[DFT (PBEsol)] ScPtPd2 (P4/mmm): bulk resistivity at room temperature = 13 μΩ-cm
[B3PW91] LiScSe2 (R-3m): computed Eg^dir = 3.333 eV